Crystal & Space group & Case & Theory & Minimum Cl-Si distance [Å] & Minimum Cl-Mo distance [Å] & Separation of the chlorine atom from the closest ideal Cl-neighboring silicon lattice site [Å] \\
\hline
Mo3Si & Pm-3n & Cl at an interstitial site, most stable site, Cl next to 1 Si and 3 Mo & r2SCAN & 2.03 & 2.24 & 1.39 \\